Simulation summary

wurtzite aluminium nitride in #186, hafnium–vacancy defect pair (Hf$_{Al}$–V$_{N}$), charge -1, spin 1/2, about C1 symmetry, nucleus: N with 4 Al at 1.87 to 1.96 Å, 3.53 Å from the atom with the most spin, mean of 2 alike by HSE06 => N$_p$↑ − N$_p$↓ in the atom's PAW sphere 0.033 electrons
m-zirconium(IV) oxide, carbon–magnesium defect pair (C$_{O}$–Mg$_{Zr}$), charge -1, spin 1/2, on the O site with 3 Zr at a mean 2.09 Å, about C1 symmetry, nucleus: O with 1 C at 1.40 Å, 1 Mg at 2.05 Å and 2 Zr at 2.12 to 2.53 Å, 1.4 Å from the atom with the most spin by HSE06 (remark: this charge is never the stable one) => N$_p$↑ − N$_p$↓ in the atom's PAW sphere 0.103 electrons
monoclinic hafnium(IV) oxide in #14, sulfur–hydrogen defect pair (S$_{O}$–H$_{i}$), charge 0, spin 1/2, on the O site with 3 Hf at a mean 2.08 Å, about C1 symmetry, nucleus: O with 3 Hf at 2.05 to 2.11 Å and 1 H at 2.31 Å, 2.31 Å from the atom with the most spin by HSE06 (remark: this charge is never the stable one) => N$_p$↑ − N$_p$↓ in the atom's PAW sphere 0.012 electrons
sapphire (aluminum(III) oxide), nitrogen–zirconium defect pair (N$_{O}$–Zr$_{Al}$), charge +1, spin 1/2, about C1 symmetry, nucleus: O with 4 Al at 1.85 to 2.02 Å, 2.62 Å from the atom with the most spin by HSE06 => N$_p$↑ − N$_p$↓ in the atom's PAW sphere 0.037 electrons